{"compound": "baddeleyite-type hafnium dioxide", "system": "defect pair of a lanthanum dopant on a hafnium site and a carbon dopant on an oxygen site (La_{Hf}–C_{O}), charge +3, at a 3-fold site of O, C1 symmetry, local vibrational mode: the 3rd highest of 3", "method": "RPBE at r²SCAN's lattice", "remark": "its lab check passed, but had no case like this; may lie within the host's longitudinal optical band", "harmonic frequency ω [1/cm]": 835}
{"compound": "m-zirconium oxide", "system": "nitrogen dopant on an oxygen site (N_{O}), at the O site with 3 Zr neighbors (average distance 2.09 Å), spin moment 1 μB in the +2 charge state and 0 μB in the +1 charge state, with the +1 charge state in a metastable structure", "method": "HISS", "remark": "it has rearranged away from the named sites; one charge is never the lowest (negative U); this method missed its lab check", "ε(+1/+2) − E_v [eV]": 2.84, "E_c − ε(+1/+2) [eV]": 3.29}
{"compound": "the aqueous equilibrium [Ni(C10H13N2O8)]⁻ + H2O ⇌ [Ni(C10H12N2O8)(H2O)]²⁻ + H⁺", "system": "ligand, in any protonation state: ethylenediaminetetraacetate", "method": "ωB97M-V/SMD//B3LYP-D4 with 12 explicit outer waters", "remark": "this method missed its lab check; the method's mean absolute error on like measurements is 1.6 log units; a species may have a lower form", "negative base-10 logarithm of the acid dissociation constant at 25 °C": 4.7, "standard Gibbs energy of reaction (Δ_rG°) at 25 °C [kJ/mol]": 26.6}
{"compound": "transition state for C penetration into the W(100) surface", "system": "θ_C = 1.2 atoms/nm², between the lowest surface minimum and the lowest subsurface minimum at depth ≤ 2.15 Å", "method": "rev-vdW-DF2", "smaller of the two carbon normal-mode frequencies transverse to the reaction path with the host immobilized [1/cm]": 270, "wavenumber ν̃ of the higher of two localised C modes across the path in a static lattice [1/cm]": 796}
{"compound": "reaction Ni(dmap)2* → Ni(dmap)* + dmap* on Ni/Si-terminated NiSi(111) precovered with 13.0 Si per nm²", "system": "1.54 nm² cell, dmap: 1-dimethylamino-2-propoxide", "method": "rev-vdW-DF2", "remark": "this method missed its lab check on clean surfaces' barriers; the search may have missed a lower arrangement of the layer", "E_a from the adsorbed reactant [eV]": 0.11, "transition-state energy referenced to the vapor-phase reactant [eV]": -1.64}
{"compound": "interstitial H in amorphous InGaZnO4 of low density (4.75 g/cm³)", "system": "168-atom sample no. 3", "method": "DD-PBE0 + transition-state theory with r²SCAN prefactors", "remark": "a learned potential made the glass; the activation energy is too high, to judge by measurements", "log10 of the defect diffusion coefficient in cm²/s for charge state +1 at 100 °C": -23.5, "log10 of the defect diffusion coefficient in cm²/s for charge state +1 at 200 °C": -18.9, "log10 of the defect diffusion coefficient in cm²/s for charge state +1 at 300 °C": -15.9}
{"compound": "stibnite antimony(III) sulfide", "system": "silicon dopant on a sulfur site (Si_{S}), 4c Wyckoff site, 3 Sb neighbors, mean distance 2.75 Å", "method": "HSE06 hybrid DFT", "remark": "a lower state may be missing; a further charge may be stable", "highest stable charge state [e]": 4, "minimum stable charge state [e]": -2}
{"compound": "vacant O site near the interface of orthorhombic-phase Hf0.5Zr0.5O2(100) on amorphous Al2O3", "system": "0.1 Å into the orthorhombic Hf0.5Zr0.5O2 from interface 2, at a site bonded to 1 Al + 1 Hf + 1 Zr", "method": "HSE06 hybrid DFT", "remark": "one site in one model; a metastable level; this method missed its lab check; includes rebonding", "vertical charge transition level (+1 → +2, at the charge-+1 geometry) above the valence band edge of orthorhombic Hf0.5Zr0.5O2 [eV]": 2.74, "E(q = +2, geometry of q = +1) − E(q = +2, relaxed geometry) [eV]": 1.89, "offset ΔQ of the potential energy minima in the configuration coordinate diagram, +2/+1 [amu^½ Å]": 5.0}
{"compound": "AlN", "space_group": "P63mc", "system": "ordered alloy with Sb on 1 of 8 N sites, wurtzite structure, neutral Al8N7Sb cell of symmetry P3m1, in shear on (10-10) along [-12-10], other stresses relaxed", "method": "r2SCAN meta-GGA", "true shear stress at a shear strain of 19.2% [GPa]": 9.75, "true shear stress at a shear strain of 20.1% [GPa]": 9.69}
{"compound": "β-Si3N4(0001) with 6.0 NH2 and 6.0 NH per nm²", "system": "reaction Al-N-H* + AlMe3 → Al-N-AlMe2* + CH4 (next cycle's ligand exchange; following N-H* + AlMe3 → N-AlMe2* + CH4 and then N-AlMe2* + NH3 → N-AlMe(NH2)* + CH4 and then N-AlMe(NH2)* + NH3 → N-Al(NH2)2* + CH4; the grafted Al is bonded to one N and two NH2 of the surface), 1.50 nm² cell", "method": "rev-vdW-DF2//r²SCAN+rVV10", "remark": "not checked against measurements", "E_ads before reaction (negative = bound) [eV]": -1.62}
{"compound": "clean adatom-reconstructed Si(111)-2×2", "system": "reaction GeCl4(g) → GeCl3* + Cl* (dissociative adsorption; GeCl3 goes to the Si rest atom and Cl to the Si adatom) at an adatom and the nearest rest atom (bare Si and bare Si), simulation box cross-sectional area: 1.54 nm2", "method": "r²SCAN+rVV10", "remark": "its k-points omit Γ, so the gap may be too wide", "highest occupied level of the slab relative to the vacuum level before the reaction [eV]": -5.13, "energy of the slab's lowest unoccupied state relative to the vacuum level before reaction [eV]": -4.33, "E_HOMO − E_vac of the slab after the reaction step with any gaseous product removed [eV]": -5.54, "slab LUMO energy relative to vacuum after the reaction step (any gaseous product removed) [eV]": -4.83}
{"compound": "ClF3 adsorbed on a free monolayer of WSe2", "system": "coverage 0.66 per nm², intact", "method": "r²SCAN+rVV10", "adsorbate charge state from Bader charge analysis (net charge, electron gain negative) [e]": -0.23, "E_vac(after adsorption) − E_vac(before adsorption) [eV]": 0.52}
{"compound": "Co_i in amorphous MgAl2O4", "system": "lowest-energy site per supercell, averaged over supercells", "method": "PBEsol on r²SCAN geometries", "remark": "not checked against measurements; a learned potential made the glass", "ε(+2/+3) − E_v [eV]": 0.00, "ε(+1/+2) − E_v [eV]": 1.61}
{"compound": "cubic Y2O3", "space_group": "Ia-3", "system": "Cu on Y's site, on the Y site with 6 O neighbours at a mean 2.28 Å, net spin 2 μB at charge +2 and 1 μB at charge +1", "method": "HSE06 hybrid DFT", "remark": "the same atoms are lower as another defect; such values missed their lab check", "energy of the effective phonon mode at charge +2, 1D configuration coordinate for the +2/+1 transition [meV]": 33, "energy released on relaxing charge state +1 from the equilibrium geometry of charge state +2 to its own [eV]": 1.17, "dimensionless Huang–Rhys coupling constant S for the defect relaxing in charge state +1 from its charge +2 geometry": 28, "energy of the effective phonon mode at charge +1, 1D configuration coordinate for the +2/+1 transition [meV]": 36, "PL FWHM (0 K, electron capture, initial charge +2) [eV]": 0.49}
{"compound": "trinickel silicide", "space_group": "Pm-3m", "system": "indium dopant on a silicon site (In_{Si})", "method": "r2SCAN meta-GGA", "remark": "not checked against measurements", "dissolution energy of In with elemental bulk In and Si as reference states [eV]": 2.01}
{"compound": "adsorbate-free Ru (0001) facet", "system": "surface Ru atom (bonded to 9 Ru, and to 2 C of the adsorbate; 0.1 Å above the adsorbate-free surface's top heavy atom; one of 2 alike) beside the adsorbed product of the step Ru(EtCp)2 → Ru(EtCp)* + EtCp*, surface coverage 0.99 nm⁻²", "method": "r²SCAN on r²SCAN+rVV10 geometries", "remark": "the product may have lower forms", "ground-state Bader charge of Ru [e]": 0.06, "Q_Bader of Ru (final state, incl. core-hole charge) [e]": -0.23}